Computed values

Calculations on a Zn atom (bonded to 4 O; 2.82 Å from the defect) at interstitial H (charge +1; as a hydroxyl; nearest metals In at 2.6 Å, In at 2.7 Å, Zn at 2.8 Å, Zn at 3.0 Å and In at 3.1 Å) in amorphous InGaZnO4 of low density (5.53 g/cm³) with r2SCAN (remark: not checked against measurements; a learned potential made the glass; without the cell's charged background, about 0.2 eV higher per unit of positive charge; with the core hole its sign may differ) yield an initial-state contribution to the Zn 1s binding energy shift from the average over Zn atoms in the defect-free film of -0.08 eV and a ΔE_B(Zn 1s, initial state) with respect to the same site in the defect-free cell of 0.05 eV.